h-BN (P63/mmc), B on N's site, at the measured lattice, charge +1, spin 1/2, about C1 symmetry, nucleus: B with 3 B at 1.69 to 1.83 Å and 1 N at 1.77 Å, part of the defect and with the most spin; HSE06 (remark: the state is in doubt; in a test radical the isotropic part was over 25% off the all-electron value); smallest-magnitude principal value of the ¹¹B hyperfine tensor: -20.4 MHz; ¹¹B principal hyperfine component A2 (intermediate in magnitude): -20.8 MHz; principal ¹¹B hyperfine coupling constant with the largest absolute value: 79.5 MHz; core contribution to A_iso(¹¹B): -43.1 MHz